Computed values

TiAg2Al [#123]; PBEsol; enthalpy of formation: -0.06 eV per atom
TaNb2Ge2(100) surface [#127], 10.2 Å film; r2SCAN+SOC (remark: doubtful: it includes the strain energy of another functional's geometry); γ_surf: 2.20 J m-2
Sr2ZnHg2Al [P-6m2]; PBEsol (remark: doubtful: the cell and its end members may not have kept one structure); Sr2Zn3Al–Sr2Hg3Al mixing energy (P-6m2 endmembers as reference): -21.62 meV per atom
Mo3S2Se4 [#8], freestanding sheet, 2 layers; HSE06+D3(BJ); me*: 0.44 m₀
Hf3V2S10 [#12]; MACE-MPA-0 (machine-learned potential) (remark: doubtful: it includes the strain energy of another functional's geometry); enthalpy of formation: -1.24 eV per atom
Cs5HBr4 [#139]; PET-OMat-S (machine-learned potential); Hill-averaged shear modulus GH: 5.13 GPa; Young's modulus (Voigt–Reuss–Hill average): 13.15 GPa; elastic constant C11: 16.54 GPa; elastic constant C12: 9.93 GPa; elastic constant C13: 3.81 GPa; elastic constant C33: 21.90 GPa
In4P3As [P-4m2], neutral P vacancy (site 1 of 2), 32-atom cell; r2SCAN; computed widest gap in the density of states around EF: 0.524 eV; computed ε(lowest unoccupied) − ε(highest occupied): 0.000 eV
HfMnIrRh [#216]; HISS; magnetic moment: 1.25 μB per atom
ScHf2Zn9, (100)-oriented film, about 8 Å thick (on the ordered crystal's own axes); PBEsol; computed energy gap: 0.00 eV
Ca3SiO [#74], S at the O position (S(O)), 1 in 6; r2SCAN; ΔE_sub: 3.35 eV
Hg3Te2Cl2 [#199], As at the Te position (As(Te)), 1 in 8; DD-RSH-CAM (remark: doubtful); computed widest gap in the density of states around EF: 1.525 eV; vs measured: undoped Hg3Te2Cl2 (I213): band gap 3.0 eV
V2Se [#129], Te at the Se position (Te(Se)), 1 in 8; HISS; DOS within ~0.4 eV of EF: 0.539 states/eV per atom